compound & space group & method & average volume per atom [Å³/atom] \\
\hline
WGe & Pmma & PBEsol & 14.9 \\